DFT results

At the r2SCAN level, a (0 0 1)-oriented surface of Mg2O3Zn [No. 139] (12.7 Å thick film) shows a valence band maximum below the vacuum level of 4.70 eV.